First-principles data

| Compound | Space group | System | Method | out-of-plane strain normal to (001) [%] |
|---|---|---|---|---|
| NaNb4O5F | P4/mmm, No. 123 | -1% biaxial strain in the (001) plane | r2SCAN | 0.561 |